First-principles data

When Pca2₁ Hf0.5Zr0.5O2 with an uncompensated oxygen-vacancy concentration of 3.12% of the O sublattice ((001) film at 0% biaxial strain, one quasi-random Hf16Zr16O62 cell) is calculated with LDA (remark: not checked against measurements), the mean static relative permittivity at constant strain is 22.8, the εzz^S (static, z along the film normal) is 22.9, the mean electronic dielectric constant is 5.83, the εa at fixed strain (static, long axis) is 20.5, the static dielectric constant along b at fixed strain is 24.9 and the εc at fixed strain (static, polar axis) is 22.9.